Computed values

rhombohedral Ba2AuP [R-3m] / r2SCAN+rVV10 shifted to the HSE06 gap / calculated E_onset − Eg: 0.02 eV / direct-transition absorption onset at α = 10 × 10⁴ cm⁻¹: 1.79 eV / α at 589 nm (direct transitions only): 21 per μm / maximum theoretical PV efficiency for a 0.5-micrometer-thick absorber (direct absorption only): 32.4 %
tetragonal TmAgS2 [I4_1md] / r2SCAN shifted to the HSE06 gap (remark: 4f levels left out) / calculated E_onset − Eg: 1.40 eV / direct-transition absorption onset at α = 10 × 10⁴ cm⁻¹: 3.67 eV / α at 589 nm (direct transitions only): 0.00 per μm / maximum theoretical PV efficiency for a 0.5-micrometer-thick absorber (direct absorption only): 1.2 %
rhombohedral Rb3La3ZrSe8 [R-3m] / r2SCAN+rVV10 shifted to the HSE06 gap / calculated E_onset − Eg: 0.27 eV / direct-transition absorption onset at α = 10 × 10⁴ cm⁻¹: 2.99 eV / α at 589 nm (direct transitions only): 0.00 per μm / maximum theoretical PV efficiency for a 0.5-micrometer-thick absorber (direct absorption only): 8.8 %
monoclinic AmSbO4 [P2_1/c] / r2SCAN shifted to the HSE06 gap / calculated E_onset − Eg: 0.07 eV / direct-transition absorption onset at α = 10 × 10⁴ cm⁻¹: 5.09 eV / α at 589 nm (direct transitions only): 0.00 per μm / maximum theoretical PV efficiency for a 0.5-micrometer-thick absorber (direct absorption only): 14.2 %
PbLu2Se4 [Pnma] / r2SCAN+rVV10 shifted to the HSE06 gap / calculated E_onset − Eg: 0.58 eV / direct-transition absorption onset at α = 10 × 10⁴ cm⁻¹: 3.24 eV / α at 589 nm (direct transitions only): 0.00 per μm / maximum theoretical PV efficiency for a 0.5-micrometer-thick absorber (direct absorption only): 4.7 %
NaBa3MoO6 [C2/c] / r2SCAN+U shifted to the HSE06 gap / calculated E_onset − Eg: 0.29 eV / direct-transition absorption onset at α = 10 × 10⁴ cm⁻¹: 3.78 eV / α at 589 nm (direct transitions only): 3.0 per μm / maximum theoretical PV efficiency for a 0.5-micrometer-thick absorber (direct absorption only): 11.8 %
monoclinic Cs5Tc2N6 [C2/c] / r2SCAN+rVV10 shifted to the HSE06 gap / calculated E_onset − Eg: 0.03 eV / direct-transition absorption onset at α = 10 × 10⁴ cm⁻¹: 3.10 eV / α at 589 nm (direct transitions only): 0.76 per μm / maximum theoretical PV efficiency for a 0.5-micrometer-thick absorber (direct absorption only): 14.2 %
monoclinic Li3CePu2Se6 [C2/m] / r2SCAN shifted to the HSE06 gap / calculated E_onset − Eg: 0.03 eV / direct-transition absorption onset at α = 10 × 10⁴ cm⁻¹: 3.75 eV / α at 589 nm (direct transitions only): 0.00 per μm / maximum theoretical PV efficiency for a 0.5-micrometer-thick absorber (direct absorption only): 6.2 %
trigonal BaCoOsO6 [P312] / r2SCAN+U shifted to the HSE06 gap / calculated E_onset − Eg: 0.15 eV / direct-transition absorption onset at α = 10 × 10⁴ cm⁻¹: 2.78 eV / α at 589 nm (direct transitions only): 2.9 per μm / maximum theoretical PV efficiency for a 0.5-micrometer-thick absorber (direct absorption only): 19.6 %
tetragonal Sr4Bi2O [I4/mmm] / r2SCAN+rVV10 shifted to the HSE06 gap / calculated E_onset − Eg: 0.19 eV / direct-transition absorption onset at α = 10 × 10⁴ cm⁻¹: 2.09 eV / α at 589 nm (direct transitions only): 11 per μm / maximum theoretical PV efficiency for a 0.5-micrometer-thick absorber (direct absorption only): 25.6 %
orthorhombic Na2SrCdAs2 [Pmc2_1] / r2SCAN+rVV10 shifted to the HSE06 gap / calculated E_onset − Eg: 0.13 eV / direct-transition absorption onset at α = 10 × 10⁴ cm⁻¹: 2.16 eV / α at 589 nm (direct transitions only): 9.1 per μm / maximum theoretical PV efficiency for a 0.5-micrometer-thick absorber (direct absorption only): 21.3 %
NpNF [Pmmn] / r2SCAN shifted to the HSE06 gap / calculated E_onset − Eg: 0.08 eV / direct-transition absorption onset at α = 10 × 10⁴ cm⁻¹: 1.92 eV / α at 589 nm (direct transitions only): 31 per μm / maximum theoretical PV efficiency for a 0.5-micrometer-thick absorber (direct absorption only): 24.5 %